r2SCAN+rVV10 run on polar Pca2₁ phase of HfO2 with 50 cat.% Zr, stress-free, one Hf16Zr16O64 SQS, most favourable unconstrained ferroelectric reversal path identified in a cell of 32 f.u. finished: volume per cation at the transition state = 33.21 Å^3, calculated band-gap energy (at the transition state) = 4.55 eV
DFT-HSE06 run on regular near-interface Si–Si bond in SiO2/Si0.5Ge0.5(001) (Si0.5Ge0.5 pseudomorphic to Si), 1.4 Å into the Si0.5Ge0.5 from interface 1, at a site bonded to 1 Ge + 1 O + 2 Si (remark: one site in one model; one charge is only metastable; this method missed its lab check; includes rebonding) finished: mass-weighted displacement ΔQ between charge states +2 and 0 = 15.3 amu^½ Å
PBEsol + Landauer transport run on Σ5 (430)/(100)[001] asymmetric tilt grain boundary in bcc Mo (remark: the same calculation in r2SCAN missed its lab check) finished: specific resistance = 0.902 fΩ m², 1 − T̄ for electrons incident from the (430) grain (T̄ = mean transmission probability) = 51.9 %, 1 − T̄ for electrons incident from the (100) grain (T̄ = mean transmission probability) = 53.9 %, Landauer G/A = 0.5862 ×10¹⁵ S/m²
r2SCAN+rVV10//rev-vdW-DF2 run on scission of Al(CH3)2Cl2* into Al(CH3)2Cl* and Cl* on γ-TiAl(110) terminated by Al (remark: this method puts whole depositions too far uphill; the slab's lower magnetic state isn't used) finished: reaction energy at infinite separation of the adsorbed species = -0.11 eV
DFT-r2SCAN run on monoclinic HfO2 in P21/c, Mo on Hf's site, net spin 1 μB at charge -3 and 0 μB at charge -4, in a metastable form at charge -3 (remark: one charge is never the lowest (negative U); one charge would lose its carrier to a band; the host also self-traps holes; such energies were too low in their lab check) finished: vertical photoluminescence energy for hole capture at charge -4 = 3.88 eV
DFT-r2SCAN run on gallium zinc oxide (amorphous, 1 Ga per 5 Zn), Ga atom (neighbours O at 1.83, 1.85 and 1.87 Å; nearest metal Zn at 2.68 Å; 1.53 Å from the defect) with the most spin in its sphere at an O vacancy (charge +1; the missing O was bonded to 1 Ga and 3 Zn; nearest metals Ga at 1.5 Å, Zn at 1.9 Å, Zn at 2.2 Å, Zn at 2.3 Å and Zn at 3.4 Å) (remark: a learned potential made the glass; this form is never the stable one in HSE06) finished: site-projected s spin magnetisation (PAW sphere) = 0.055 electrons, p-projected spin density integrated over the atomic PAW sphere = 0.096 electrons, local d spin magnetization in the PAW sphere = 0.013 electrons
CCSD(T)//ωB97X-D3(BJ) run on F atom elimination from MoF2(NH2) upon gas-phase electron capture to leave the MoF(NH2)⁻ anion (remark: not checked against measurements; a ground state's spin is unsure) finished: 0 K thermochemical limit for the reaction = 4.63 eV
DD-r2SCAN run on diamond-cubic germanium in No. 227, complex formed by interstitial F and interstitial F (F_i–F_i), ground-state configuration in each charge state finished: minimum principal component of the elastic dipole tensor for q = 0 (positive = expansive) = 2.2 eV, intermediate eigenvalue of the elastic dipole tensor in charge state 0 (positive for lattice expansion) = 2.5 eV, maximum eigenvalue of the elastic dipole tensor P_ij for q = 0 (positive = expansive) = 19.4 eV